Calculated properties

Within r²SCAN+rVV10//rev-vdW-DF2, N2/Ru(0001) with 2.5 acac nm⁻² preadsorbed (1.59 nm² cell, acac: acetylacetonate) (remark: the same calculation in rev-vdW-DF2 missed its lab check on clean surfaces; the clean surface's cell may differ in width) is found to have a ΔE_ads relative to the clean surface (positive = weaker adsorption) of 0.04 eV.